formula; space group; system; theory; remark; energy released on relaxing charge state -2 from the equilibrium geometry of charge state -3 to its own [eV]; dimensionless Huang–Rhys coupling constant S for the defect relaxing in charge state -2 from its charge -3 geometry; effective phonon energy ħΩ in charge state -2, along the -2/-3 configuration coordinate [meV]; energy released on relaxing charge state -3 from the equilibrium geometry of charge state -2 to its own [eV]; dimensionless Huang–Rhys coupling constant S for the defect relaxing in charge state -3 from its charge -2 geometry; effective phonon energy ħΩ in charge state -3, along the -2/-3 configuration coordinate [meV]
β-Si₃N₄; P6₃/m; defect pair of C incorporated on the Si sublattice and Ti incorporated on the Si sublattice (C_Si–Ti_Si), μ_tot(q = -2) = 0 μB, μ_tot(q = -3) = 1 μB, q = -3 in a metastable atomic configuration; HISS; "the spin is unsure; such values missed their lab check"; 0.77; 12; 53; 0.77; 12; 52